First-principles data

formula  symmetry  functional  result
alpha-CoI2  -  r²SCAN+U+rVV10  quadrupole coupling size (I) 97.0 MHz; highest NQR line (I) 29.1 MHz
SrMg3Pd  P21/m  r2SCAN meta-GGA  quadrupole coupling size (Pd) 107 MHz; highest NQR line (Pd) 32.2 MHz
CsMgPuF6  Imma  r²SCAN+U  quadrupole coupling size (Mg) 6.98 MHz; highest NQR line (Mg) 2.03 MHz
RbCu2AuS2  C2/m  r²SCAN+rVV10  quadrupole coupling size (Cu) 41.9 MHz; highest NQR line (Cu) 21.1 MHz; field gradient Vzz (S) 6.23 ×10²¹ V/m²; field gradient's asymmetry (S) 0.32; quadrupole coupling size (S) 10.4 MHz; highest NQR line (S) 5.31 MHz
In2ZrBr6  P21/c  r²SCAN+rVV10  quadrupole coupling size (Zr) 2.35 MHz; highest NQR line (Zr) 0.648 MHz
CaMg4Ge3  P4/mmm  r2SCAN meta-GGA  quadrupole coupling size (Mg) 0.526 MHz; highest NQR line (Mg) 0.142 MHz
HgV2O2F8  P-1  r²SCAN+rVV10  quadrupole coupling size (O) 1.12 MHz; highest NQR line (O) 0.334 MHz
CsRbKSb  P-3m1  r²SCAN+rVV10  quadrupole coupling size (Rb) 7.40 MHz; highest NQR line (Rb) 3.70 MHz; field gradient Vzz (K) 3.90 ×10²¹ V/m²; field gradient's asymmetry (K) 0.00; quadrupole coupling size (K) 5.69 MHz; highest NQR line (K) 2.84 MHz